{"compound": "face-centered cubic Sn", "system": "(110) facet, 6.8 Å slab", "method": "r²SCAN", "surface energy [J/m²]": 0.2, "measured": "Sn (phase not stated): mean surface energy = 0.685 J/m² (at high temperature, zero creep)"}
{"compound": "BaSi", "space_group": "Cmcm", "system": "(001) surface, 16.4 Å film", "method": "PBEsol", "surface energy [J/m²]": 0.6}
{"compound": "monoclinic Ga2O3", "system": "(100) facet, 11.9 Å slab", "method": "MACE-MPA-0 (machine-learned potential)", "surface energy [J/m²]": 0.4}
{"compound": "zinc-blende ZnS", "space_group": "No. 216", "system": "(110) facet, 5.7 Å slab", "method": "PET-MAD-S 1.6 (machine-learned potential)", "surface energy [J/m²]": 0.6}
{"compound": "Fe2Co5", "space_group": "No. 12", "system": "(100) facet, 8.1 Å slab", "method": "EAM (force field)", "surface energy [J/m²]": 2.0}
{"compound": "rutile SnO2", "space_group": "P42/mnm", "system": "(001) surface, 4.8 Å film", "method": "vdW-DF-cx", "remark": "doubtful: it includes the strain energy of another functional's geometry", "surface energy [J/m²]": 2.2}
{"compound": "orthorhombic PdS2", "system": "(010) facet, 11.2 Å slab", "method": "r²SCAN+rVV10", "surface energy [J/m²]": 0.9}
{"compound": "Nb4CrN5", "space_group": "No. 139", "system": "(110) facet, 8.6 Å slab", "method": "vdW-DF-cx", "remark": "not the ground state; doubtful: it includes the strain energy of another functional's geometry", "surface energy [J/m²]": 1.6}
{"compound": "BaTeO3", "space_group": "P21/m", "system": "(001) surface, 13.5 Å film", "method": "r²SCAN", "surface energy [J/m²]": 0.2}
{"compound": "Sr2OS", "space_group": "R-3m", "system": "(11-20) surface, 5.9 Å film", "method": "LDA", "surface energy [J/m²]": 1.1}
{"compound": "Ta3CN2", "space_group": "Amm2", "system": "(010) surface, 18.3 Å film", "method": "PBEsol", "surface energy [J/m²]": 3.5}
{"compound": "TiNb4AlC2", "space_group": "No. 187", "system": "(11-20) facet, 7.7 Å slab", "method": "PBEsol", "surface energy [J/m²]": 2.8}
{"compound": "TiNiSi4", "space_group": "No. 166", "system": "(11-20) facet, 7.3 Å slab", "method": "PBEsol", "surface energy [J/m²]": 1.6}
{"compound": "Pt3Au2Ag", "space_group": "No. 38", "system": "(010) facet, 5.5 Å slab", "method": "EAM (force field)", "surface energy [J/m²]": 1.7}
{"compound": "L12 Pd3Sn", "space_group": "Pm-3m", "system": "(111) surface, 13.8 Å film", "method": "PBEsol", "surface energy [J/m²]": 1.4}
{"compound": "TiSiO4", "space_group": "No. 65", "system": "(010) facet, 6.4 Å slab", "method": "PBE", "surface energy [J/m²]": 0.7}
{"compound": "Ga2Al3Sb5", "space_group": "C2", "system": "(100) surface, 19.4 Å film", "method": "PBEsol", "surface energy [J/m²]": 0.8}
{"compound": "AlNO4", "space_group": "I-4", "system": "(100) surface, 4.6 Å film", "method": "SevenNet-l3i5 (machine-learned potential)", "surface energy [J/m²]": -0.7}
{"compound": "PdNiGe", "space_group": "No. 31", "system": "(100) facet, 5.9 Å slab", "method": "r²SCAN", "remark": "doubtful: it includes the strain energy of another functional's geometry", "surface energy [J/m²]": 1.4}
{"compound": "CdZnS2", "space_group": "R3m", "system": "(11-20) surface, 11.8 Å film", "method": "r²SCAN", "surface energy [J/m²]": 0.4}
{"compound": "argutite (GeO2)", "system": "(001) facet, 7.3 Å slab", "method": "PBE+D3", "remark": "doubtful: it includes the strain energy of another functional's geometry", "surface energy [J/m²]": 2.3}
{"compound": "LaIrSi3", "space_group": "No. 107", "system": "(100) facet, 8.6 Å slab", "method": "PBEsol", "remark": "doubtful: it includes the strain energy of another functional's geometry", "surface energy [J/m²]": 1.5}
{"compound": "AuYS2", "space_group": "No. 156", "system": "(11-20) facet, 11.0 Å slab", "method": "PBE", "remark": "doubtful: the cells may differ in a second way, such as a distortion that only some of them made, so their differences needn't come from the stated change", "surface energy [J/m²]": 0.2}
{"compound": "InBi", "space_group": "P4/nmm", "system": "(001) surface, 19.6 Å film", "method": "LDA", "remark": "doubtful: it includes the strain energy of another functional's geometry", "surface energy [J/m²]": 0.4}